formula, symmetry, theory, remark, formation energy [eV per atom], lab value
BaEu2Ir4Ge16, "I4/mmm, tetragonal", PBE+U, -, -0.36, -
InGaSbP, "R3m, rhombohedral", r2SCAN meta-GGA, doubtful, -0.21, -
Y3Sc2Al3N8, Cm, DFT (PBE), doubtful: it includes the strain energy of another functional's geometry, -1.36, -
KFeAsO4, "P2_12_12_1, orthorhombic", PBE+U, -, -1.89, -
TiSiC2, P63mc, DFT (PBEsol), -, -0.09, -
Sn3TiS5Se3, "P3m1, trigonal", PET-OMAD-S (machine-learned potential), doubtful: it includes the strain energy of another functional's geometry, -0.57, -
α-cristobalite SiO2, P41212, DFT (PBE), -, -2.81, "formation enthalpy = -906 kJ/mol, or -3.13 eV/atom (α-cristobalite, 298 K)"
Hg2AsI, P3m1, PW91, -, -0.12, -